Simulation summary

## cubic V<sub>3</sub>Si (100) on top of hexagonal Tm (10-11)
r2SCAN+rVV10 results
ideal work of separation: 3.29 J m-2
shortest nearest-neighbour distance across the interface: 2.84 Å
work function difference (V<sub>3</sub>Si minus Tm): 1.06 eV

## monoclinic MgGeO<sub>3</sub> (110) on top of tetragonal AgAlS<sub>2</sub> (101)
r2SCAN+rVV10 results
ideal work of separation: 0.90 J m-2
shortest nearest-neighbour distance across the interface: 1.85 Å
potential step due to the interface dipole: -1.74 eV

## Fd-3m Ti2C(111) on P21/m Pt6Si5(001)
r2SCAN+rVV10 results
ideal work of separation: 4.90 J m-2
shortest nearest-neighbour distance across the interface: 2.46 Å
work function difference (Ti<sub>2</sub>C minus Pt<sub>6</sub>Si<sub>5</sub>): -0.28 eV

## rhombohedral GaBO<sub>3</sub> (10-11) on top of tetragonal ZnF<sub>2</sub> (100)
r2SCAN+rVV10 results
ideal work of separation: 0.80 J m-2
shortest nearest-neighbour distance across the interface: 1.82 Å
potential step due to the interface dipole: -0.86 eV

## AlB2-type YSi<sub>2</sub> (10-10) on top of rhombohedral NaHoS<sub>2</sub> (10-14)
r2SCAN+rVV10 results
remark: this method failed a lab check: work of separation
ideal work of separation: 0.67 J m-2

## cubic TbHg (110) on top of tetragonal InGaSb<sub>2</sub> (100) [zincblende (110)]
r2SCAN+rVV10 results
remark: this method failed a lab check: work of separation
ideal work of separation: 1.60 J m-2

## monoclinic Cu<sub>2</sub>SiSe<sub>3</sub> (010) on top of trigonal SrMg<sub>2</sub>Sb<sub>2</sub> (0001)
r2SCAN+rVV10 results
ideal work of separation: 0.75 J m-2
shortest nearest-neighbour distance across the interface: 2.51 Å
potential step due to the interface dipole: 1.41 eV

## L12 NbIr<sub>3</sub> (111) on top of monoclinic NbTe<sub>2</sub> (20-1)
r2SCAN+rVV10 results
ideal work of separation: 1.84 J m-2
shortest nearest-neighbour distance across the interface: 2.61 Å
work function difference (NbIr<sub>3</sub> minus NbTe<sub>2</sub>): 0.28 eV

## tetragonal InGaAs<sub>2</sub> (100) [zincblende (110)] on top of tetragonal AlInAs<sub>2</sub> (100) [zincblende (110)]
r2SCAN+rVV10 results
work of separation W<sub>sep</sub>: 1.73 J m-2
smallest atom-to-atom distance between the two slabs: 2.45 Å
interface dipole barrier: 0.04 eV

## I4/mcm Ta2Si(112) on R-3m Al4C3(0001)
r2SCAN+rVV10 results
remark: this method failed a lab check: work of separation
ideal work of separation: 2.11 J m-2

## tetragonal Ba<sub>2</sub>PbO<sub>4</sub> (001) on top of hexagonal BN (0001)
r2SCAN+rVV10 results
ideal work of separation: 0.40 J m-2
shortest nearest-neighbour distance across the interface: 2.92 Å
potential step due to the interface dipole: -0.09 eV

## interface between CuZn (110) and WSi<sub>2</sub> (001)
r2SCAN+rVV10 results
ideal work of separation: 2.80 J m-2
W<sub>ad</sub> (capped at 2γ_metal): 2.80 J m-2
contact angle: 43 deg
interfacial spacing d: 1.90 Å